{"compound": "rhombohedral LuGaB₂O₆", "space_group": "R-3", "system": "biaxially strained by -3% in the (0001) plane", "method": "r²SCAN", "unit cell dimension a [angstrom]": 4.597, "lattice parameter c [angstrom]": 15.78, "mass density [g/cm³]": 6.250, "mean NN distance [angstrom]": 1.512, "minimum distance from O to its nearest neighbors [angstrom]": 1.367, "maximum distance from O to its first-shell neighbors [angstrom]": 1.367}
{"compound": "monoclinic Ba₂SnTe₅", "space_group": "Cm", "method": "r²SCAN", "unit cell dimension a [angstrom]": 8.930, "lattice constant b [angstrom]": 11.71, "lattice parameter c [angstrom]": 7.451, "mass density [g/cm³]": 5.422, "mean NN distance [angstrom]": 3.002, "β angle of the conventional unit cell [°]": 125.8, "experimental value": "Ba2SnTe5 (orthorhombic): density = 5.953 g/cm³ (single crystal, calculated from lattice parameters, X-ray)"}